Calculated properties

At the r²SCAN, from the optical spectrum level, Bi4SiTe5 (space group I4/m) shows a ħω_p (Drude) of 7.50 eV.
At the DD-RSH-CAM with spin-orbit coupling level, ICl3 (space group P-1) shows a calculated band gap of 3.6 eV.
According to PBEsol, Y2Al2I (space group P6_3/mmc) has a lowest principal resistivity ρ_min at room temperature (phonon scattering only) of 20.67 μΩ cm, a ratio of the resistivity along the least conductive direction to that along the most conductive of 5.76, a phonon-limited electrical resistivity at 77 K from the Ziman formula of 4.89 μΩ cm, a temperature coefficient of the phonon-limited resistivity at room temperature of 0.359 % per K, a Drude relaxation time at room temperature of 16.9 fs and a plasma frequency (PBEsol) of 3.19 eV.
At the PBEsol level, LuH (space group P-3m1) shows a lowest principal resistivity ρ_min at room temperature (phonon scattering only) of 15.50 μΩ cm, a ratio of the resistivity along the least conductive direction to that along the most conductive of 3.64, a phonon-limited electrical resistivity at 77 K from the Ziman formula of 4.17 μΩ cm, a temperature coefficient of the phonon-limited resistivity at room temperature of 0.38 % per K, a Drude relaxation time at room temperature of 17.7 fs and a plasma frequency (PBEsol) of 3.68 eV.
According to isotropic Eliashberg theory in PBEsol, TiZn7 (space group Fm-3m) has an isotropic Eliashberg Tc of 0.6 K.
According to r²SCAN+D4, CuC4N3 (space group P-1) has a volume per atom of 14 Å³ per atom.
At the a learned potential, quasi-harmonic to first order, on a structure that the potential relaxed and DFT didn't level, Pd2Al (space group Pnma) shows a MLIP-predicted CLTE at room temperature, averaged over the three axes of 10.7 10⁻⁶/K, a mean linear thermal expansion coefficient from 300 to 1000 K predicted by a machine-learning potential of 11.3 10⁻⁶/K, a mean Grüneisen constant at room temperature using a machine-learned force field of 2.07, a thermal pressure coefficient at room temperature from a machine-learning potential of 5.64 MPa/K, a linear thermal expansion coefficient along the a axis at room temperature from a machine-learning potential of 12.0 10⁻⁶/K and a linear thermal expansion coefficient along the b axis at room temperature from a machine-learned potential of 9.6 10⁻⁶/K.
According to r²SCAN, of the electrons alone, at long wavelengths, CaSnP2Se6 (space group P21) has an index of refraction of 2.789 and a linear birefringence of 0.175.